Simulation summary

Formula & Symmetry & System & Theory & Remark & Result \\
\hline
vacuum-separated Hf$_{0.5}$Zr$_{0.5}$O$_{2}$ (-111) slab containing 6 cation layers and constructed from the monoclinic structure (space group P21/c) & - & Hf and Zr in alternate planes, with 2 H2O taken up on each face, doped with 1 Si for Hf per 44 Å² cell, dopants in the outermost cation layer at the face with the higher vacuum level before doping & r²SCAN+rVV10 & not checked against measurements; includes a lasting rearrangement of the host; sensitive to the arrangement of H; the k-mesh can miss a band edge & IE at the face with the higher vacuum level in the undoped film 6.28 eV; I$_{P}$ at the lower-vacuum-level face (pre-doping) 6.54 eV; electron affinity at the face with the higher vacuum level before doping 1.96 eV; χ at the face whose vacuum level was lower before doping 2.22 eV; computed band gap (counting any surface states) 4.32 eV \\
TiAl3 & I4/mmm & K on Ti's site & r2SCAN meta-GGA & not checked against measurements & K impurity formation energy, referenced to bulk K and bulk Ti 5.54 eV \\
the reaction Ni(iPr-amd)2* → Ni(CH3CH(CH3)NC(CH3)NC(CH3)CH3)(iPr-amd)* + H* on Al/Ni-terminated NiAl(110) precovered with 3.0 C2H5 per nm² & - & 1.64 nm² cell, iPr-amd: N,N'-diisopropylacetamidinate & RPBE//rev-vdW-DF2 & the clean surface was searched harder than the layer; it binds differently on the clean surface & transition-state destabilisation relative to the clean surface, both energies referenced to the gas (positive = less stable) 0.79 eV \\
solid Ir(thd)3 & - & hypothetical molecular crystal built by substitution in the Sc analogue's structure, C2/c, 4 f.u. in the primitive cell, crystallographic disorder replaced by an ordered arrangement & rev-vdW-DF2 & - & density ρ 1.365 g/cm³; unit cell dimension along the unique axis 17.463 angstrom \\
amorphous ternary oxide containing indium and gallium in a mole ratio of 1 to 2 & - & In atom (neighbours O at 2.02, 2.13, 2.14, 2.16, 2.19 and 2.50 Å; nearest metal Ga at 3.13 Å), quenched structure 7, no defects & r2SCAN meta-GGA & not checked against measurements; a learned potential made the glass & initial-state contribution to the In 1s binding energy shift from the average over In atoms in the defect-free film -0.42 eV \\
ZnInGaO$_{4}$ & R3m, no. 160 & zinc-site cerium, ordered host, 1×10²⁰ defects per cm³ in charge state +2, excluding free-carrier scattering & r²SCAN + T-matrix and Boltzmann transport & this method missed its lab check on dopants that give free carriers; the defect's scattering is probably a little low; the real, disordered material conducts heat much less well & mean phonon-defect scattering rate at 0.5 THz (force-constant perturbation only) 0.27 ns⁻¹; mean phonon-defect scattering rate at 1 THz (force-constant perturbation only) 5.0 ns⁻¹; mean phonon-defect scattering rate at 1.5 THz (force-constant perturbation only) 52 ns⁻¹; mean phonon-defect scattering rate at 2 THz (force-constant perturbation only) 120 ns⁻¹; mean phonon-defect scattering rate at 3 THz (force-constant perturbation only) 79 ns⁻¹; mean phonon-defect scattering rate at 4 THz (force-constant perturbation only) 42 ns⁻¹ \\
HfSiO4 & I41/amd & Co on Hf's site, net spin 3 μB at charge -2 and 2 μB at charge -3 & r2SCAN meta-GGA & from an extrapolated curve; such barriers missed their lab check, and real ones can be far lower & electron capture barrier E$_{b}$ (classical, CCD, initial charge state q = -2) 0.21 eV; Marcus electron-capture barrier, q = -2 0.22 eV \\
bimolecular oxidative-addition reaction between W(CO)$_{5}$(g) and HF(g) producing WHF(CO)$_{5}$(g) & - & - & ωB97X-D3(BJ) & the path may end in a higher isomer of the product & ΔS of reaction at 1 bar and 298 K -126.7 J/(mol K); ΔZPVE from reactants to products -0.3 kJ/mol \\
(101)-oriented alpha-cristobalite SiO$_{2}$ with 4.9 Q3 Si-OH surface sites per nm² & - & band of the O-H stretch of hydrogen-bonded OH bonded to Mo (one mode per cell) at the reacting site before the step O-MoCl3(OH)* + H2O → O-MoCl2(OH)2* + HCl (earlier: MoCl5 binds at O-H and loses Cl as HCl, then H2O replaces the grafted group's Cl with OH, releasing HCl), 1.6 nm² supercell & rev-vdW-DF2 & not checked against measurements & infrared intensity I$_{⊥}$ (per cell, field perpendicular to the surface plane) 160 km/mol \\
hydroxyl-covered hexagonal La$_{2}$O$_{3}$(0001) bearing 10.0 OH groups per square nanometer & - & surface O atom (bonded to O and 5 La; 3.5 Å below the adsorbate-free surface's top heavy atom) beside reacted XeF2 (split into Xe (with no bond to the surface) and 2 × F (on La)), adsorbate coverage of 0.83 per nm² & PBEsol ΔSCF on r²SCAN+rVV10 geometries & its lab check passed, but had no case like this; one of several forms of this termination; the surface is metastable, as it has a lower form; other products may be lower; a little less sure, as it converged slowly & O 1s core-level binding energy (CLBE, from the surface's pre-adsorption vacuum level, aligned to one measured peak) 535.32 eV \\
monoclinic ZrO$_{2}$ & - & zirconium-site magnesium neighboring zirconium-site scandium, most stable geometry for each charge state & HSE06 hybrid DFT & not checked against measurements & relaxation volume (charge state -1, electron reservoir at the VBM) -1.9 Å³; relaxation volume ΔV$_{rel}$ of the -1 charge state, Fermi energy at the conduction band edge -1.3 Å³; dE_f/dε_∥ ((001) biaxial strain, tension positive, charge state -1, E$_{F}$ = E$_{VBM}$) -8 meV/%; formation energy change per unit tensile strain under [100] uniaxial stress, q = -1, E$_{F}$ at the valence band maximum -55 meV/% \\
beta-MoSi2 & P6222 & interstitial P & DD-RSH-CAM & a lower state may be missing; a charge may not be stable; a further charge may be stable; this method missed its lab check & maximum stable charge state 1 e \\
a-In–Ga–Zn–O with cation ratio In:Ga:Zn = 2:3:1 & - & O atom (bonded to 2 Ga; to 3 Ga without the defect; 1.68 Å from the defect) at interstitial H (charge -1; as a hydroxyl; nearest metals Ga at 2.3 Å, Zn at 2.5 Å, In at 2.6 Å, Ga at 3.1 Å and In at 3.1 Å) & r2SCAN meta-GGA & not checked against measurements; a learned potential made the glass; metals trap two of the electrons, and in HSE06 such forms are almost never as stable as charge +1; includes a lasting rearrangement of the glass; without the cell's charged background, about 0.2 eV higher per unit of positive charge; with the core hole its sign may differ & initial-state contribution to the O 1s binding energy shift from the average over O atoms in the defect-free film -0.46 eV; initial-state chemical shift of the O 1s XPS binding energy from the same atom's defect-free value -0.66 eV \\
Ti$_{2}$AlN & P6$_{3}$/mmc, no. 194 & $\mathrm{O_{i}}$ diffusion, fastest direction, in the (001) plane, at 1 bar O$_{2}$, assuming a dilute solution and no compound formation & r²SCAN + harmonic transition-state theory & not checked against measurements; one saddle of the network is mostly a move of host atoms, with an assumed prefactor; beyond the dilute limit, so only a formal value & common logarithm of the permeability coefficient in atoms per metre per second at 100 °C 45.8; common logarithm of the permeability coefficient in atoms per metre per second at 400 °C 33.3; common logarithm of the permeability coefficient in atoms per metre per second at 800 °C 27.6 \\
Ga$_{2}$O$_{3}$ (amorphous) & - & O atom (bonded to 3 Ga; 3.90 Å from the defect) at interstitial H (charge -1; as H on metal; nearest metals Ga at 1.6 Å, Ga at 1.8 Å, Ga at 3.3 Å, Ga at 3.3 Å and Ga at 3.4 Å) & r2SCAN meta-GGA & not checked against measurements; a learned potential made the glass; usually not the lowest form at this charge; without the cell's charged background, about 0.2 eV higher per unit of positive charge; with the core hole its sign may differ & initial-state contribution to the O 1s binding energy shift from the average over O atoms in the defect-free film -0.05 eV; initial-state chemical shift of the O 1s XPS binding energy from the same atom's defect-free value 0.12 eV \\
a-In–Ga–Zn–O with cation ratio In:Ga:Zn = 10:1:1 & - & O atom (neighbours Ga at 2.00 Å (which has 5 O), In at 2.09 Å (5 O), In at 2.15 Å (5 O), In at 2.36 Å (6 O)), quenched sample no. 6, free of defects, convolved with a 1 eV broadening function, energies calibrated on the observed peak of ZnO & r²SCAN with a full core hole & such values missed their lab check; a learned potential made the glass & leading-edge position of the O K-edge XAS at σ$_{abs}$ = 0.25 Mb 531.49 eV; E$_{centroid}$ (O K-edge XAS, 528–548 eV) 538.49 eV; O K-edge XAS peak position (1st of 2 peaks) 533.6 eV; hν at the 2nd of 2 O K-edge absorption maxima 538.7 eV \\
amorphous phase of CaMgSi$_{2}$O$_{6}$ & - & reaction Ca-O + HF → Ca-F + H-O of one molecule with one Ca-O bond, at a representative 2.43 Å Ca–O bond, with the attacked Ca coordinated by 7 O, and the leaving O by 1 Si and 3 Ca at 105°, 110° and 117° to that bond & r²SCAN+rVV10 & a learned potential made the glass; other bonds change too & ZPE correction to the energy of the reactant complex (relative to the isolated molecule and pristine glass) 0.06 eV; zero-point energy correction to the transition-state energy relative to the free gas and the empty glass 0.06 eV; reaction-energy zero-point correction ΔZPE (free gas and pristine glass as reference) 0.10 eV \\
O_i in a-In-Ga-Zn-O (In:Ga:Zn = 5:1:6) & - & - & HSE06 hybrid DFT & a learned potential made the glass; not checked against measurements; it may sooner change its charge at most sites; a lower hop is often missed & standard deviation over sites of the lowest single-hop barrier (charge 0, the O-O bond passes to another pair of O) 0.34 eV \\
AlN & - & aluminum-site gallium neighboring a nitrogen-site vacancy, charge +2, spin 1/2, about Cs symmetry, nucleus: Ga with 3 N at 1.89 to 1.90 Å, part of the defect and with the most spin & PBEsol on HSE06 geometries & - & e²qQ/h for ⁶⁹Ga 69.7 MHz; site spin magnetisation (Voronoi-cell integration) 0.209 electrons \\
diamond cubic Si & Fd-3m & Au on Si's site next to interstitial Mn, charge -1, spin 5/2, about C3v symmetry, nucleus: Si with 4 Si at 2.36 Å, 4.51 Å from the atom with the most spin, mean of 3 alike & r²SCAN on HSE06 geometries & sensitive to the k-mesh & site spin magnetisation (Voronoi-cell integration) 0.007 electrons \\
clean copper (100) surface & - & ordered monolayer of the alcohol C12H26O (R-OH → RO* + ½ H2, R = dodecyl), surface density 3.94 molecules per nm², 1 in each cell & rev-vdW-DF2 & not checked against measurements & energy change per molecule on reaction of the gas with the uncoated surface (negative if energy is released) -1.33 eV; areal reaction energy ΔE/A (uncoated surface and gas as reference, ΔE < 0 favorable) -5.2 eV/nm²; work function of the bare surface 4.82 eV \\
post-reactive complex for GaH(C$_{2}$H$_{5}$)$_{2}$ + AlH$_{3}$ → GaH$_{2}$(C$_{2}$H$_{5}$) + AlH$_{2}$(C$_{2}$H$_{5}$) (ligand exchange, gas phase) & - & singlet spin state & r²SCAN-D4//ωB97X-D3(BJ) & not checked against measurements & enthalpy change from the free reactants at 298 K -150.9 kJ/mol \\
N on O's site near the interface of amorphous Al2O3 on amorphous InGa3Zn2O8 & - & 0.7 Å into the amorphous Al2O3 from interface 1, at a site bonded to 3 Al, Fermi level at the VBM of amorphous InGa3Zn2O8, against N2 molecules and O2 molecules & r2SCAN meta-GGA & one site in one model; not checked against measurements & formation energy (q = 0) 5.19 eV; formation energy (q = -1) 6.50 eV \\
CH$_{3}$CH$_{2}$C(a) → CH$_{3}$CHC(a) + H(a) on the Al-terminated (10-11) face of Ni$_{2}$Al$_{3}$ & - & - & rev-vdW-DF2 & not checked against measurements & ΔE$_{rxn}$ (species adsorbed separately) 0.30 eV \\